First-principles data

* hexagonal Na2OsO4 in P-62m, #189: r2SCAN 5d orbital population per Os atom (occupied states) 5.1, VBM-referenced center of mass of the occupied Os 5d partial DOS -5.11 eV, 2p orbital population per O atom (occupied states) 4.9, VBM-referenced center of mass of the occupied O 2p partial DOS -4.03 eV
* tetragonal La2NbIr4Ge3 in P-4m2, #115: r2SCAN CIELAB lightness L* 73, redness (a*) 0.00, CIELAB b* -3, chroma in the CIE L*a*b* colour space 3
* monoclinic CsSmTiS4 in P2_1/m, #11: r2SCAN+rVV10 formation energy per atom -1.89 eV/atom
* orthorhombic Y3Ir2Si3 in Cmcm, #63, 193Ir Mössbauer parameters: r2SCAN δ(Ir) relative to metallic Ir 0.16 mm/s